formula & space group & functional & computed band gap [eV] & observed \\
\hline
gallium telluride & R$\bar{3}$m & rev-vdW-DF2 & 0.00 & GaTe (monoclinic, C2/m): band gap = 1.8 eV (direct) \\
SrMg$_4$Ag & Cmcm & r2SCAN & 0.00 & - \\